BaAgCu2F8 (I-4) was studied in r²SCAN+U, where its electrons per atom (filled shells, Ag 4d) equals 9.6, its band centre from the Fermi level (filled shells, Ag 4d) equals -1.78 eV, its electrons per atom (filled shells, Ba 5p) equals 6.0, its band centre from the Fermi level (filled shells, Ba 5p) equals -10.42 eV, its electrons per atom (filled shells, Cu 3d) equals 9.1 and its band centre from the Fermi level (filled shells, Cu 3d) equals -3.61 eV.
Within r²SCAN+rVV10, C5H13NO (P21/c) is found to have a hole mass (at 17° from c) of 5.3 m_e, a hole mass (at 17° from the normal to the bc plane) of 11 m_e and a hole mass (along b) of 47 m_e.
Within DFT (r2SCAN), V12PdGa3 (Pmmm) is found to have a log moment slope with log volume of 8.18 and a hydrostatic bulk modulus of 147 GPa.
Within r²SCAN+rVV10, C16H24CaN6O10S4 (P-1) is found to have an energy of formation of -0.49 eV per atom.